Q: What does PBEsol give for In2AlP2Bi (P-3m1)?
A: The volume is 21.9 Å³ per atom.